Formula  Symmetry  System  Method  Result
ZnSnSb2  P-4m2  (001) surface, 18.8 Å film  DFT (PBEsol)  nearest-neighbor distance averaged over all atoms 2.870 Å; vertical distance between the film's topmost and bottommost nuclei 18.39 Å; shortest nearest-neighbor distance 2.822 Å
tetragonal FeTe  P4/nmm  sheet, 1 layer  rev-vdW-DF2  nearest-neighbor distance averaged over all atoms 2.550 Å; geometric thickness (center to center of the outermost atoms) 3.689 Å; unit-cell edge length a 3.579 Å
rhombohedral Hf2ZrS6  R-3  2D sheet, N = 2 layers  PBE+D3(BJ)  nearest-neighbor distance averaged over all atoms 2.541 Å; geometric thickness (center to center of the outermost atoms) 8.690 Å; mean interlayer spacing ⟨d⟩ 5.775 Å
(001)-oriented orthorhombic TiTa2Si6 surface  C222  6.6 Å slab  DFT (PBEsol)  nearest-neighbor distance averaged over all atoms 2.568 Å; vertical distance between the film's topmost and bottommost nuclei 4.442 Å; shortest nearest-neighbor distance 2.539 Å
(110)-oriented tetragonal NaLiCl2 surface  P4/mmm  13.4 Å slab  DFT (PBEsol)  nearest-neighbor distance averaged over all atoms 2.598 Å; vertical distance between the film's topmost and bottommost nuclei 11.04 Å; shortest nearest-neighbor distance 2.437 Å
(001)-oriented Cu3Ti-type Cu3Sn surface  -  9.6 Å slab  DFT (PBEsol)  nearest-neighbor distance averaged over all atoms 2.564 Å; vertical distance between the film's topmost and bottommost nuclei 8.054 Å; shortest nearest-neighbor distance 2.491 Å
Fe3Si  Pm-3m  (111) surface, 6.2 Å film  DFT (PBE)  nearest-neighbor distance averaged over all atoms 2.505 Å; vertical distance between the film's topmost and bottommost nuclei 4.315 Å; shortest nearest-neighbor distance 2.498 Å
Rb2Pd3Se4  Fddd  (010) surface, 11.1 Å film  DFT (PBEsol)  nearest-neighbor distance averaged over all atoms 2.643 Å; vertical distance between the film's topmost and bottommost nuclei 9.185 Å; shortest nearest-neighbor distance 2.374 Å